Computed values

Calculations on NaAlGeSe4 in No. 82 with r2SCAN+rVV10 yield a theoretical electronic band gap of 2.34 eV.

With DFT-PBEsol, we obtain for Ta10NbPd in P4/mmm a theoretical electronic band gap of 0.00 eV.

Calculations on Cs6Pb5InBr18 in No. 2 with HSEsol yield a theoretical electronic band gap of 1.10 eV.

With r2SCAN+rVV10, we obtain for CdSnF6 in No. 14 (NM calculation) a theoretical electronic band gap of 4.82 eV.